Simulation summary

Compound, Case, Theory, Remark, "W 4f7/2 core-level binding energy (CLBE, Fermi-level reference, aligned to one measured peak) [eV]", W 4f7/2 core-level shift with respect to the substrate line [eV], Initial-state component of the W 4f7/2 binding energy shift with respect to the substrate line [eV], Final-state (screening) contribution to the W 4f7/2 binding energy shift from the substrate line [eV]
W(110) surface with a 1/2 ML (2×1) oxygen overlayer in threefold sites, "surface W atom (bonded to O and 10 W, and to Cl of the adsorbate; 1.1 Å below the adsorbate-free surface's top heavy atom; one of 4 alike) beside the adsorbed product of the step TiCl4 → TiCl3* + Cl*, surface coverage 0.88 nm⁻²", r2SCAN ΔSCF on r2SCAN+rVV10 geometries, "its lab check passed, but had no case like this; the product may have lower forms", 31.53, 0.14, 0.32, -0.18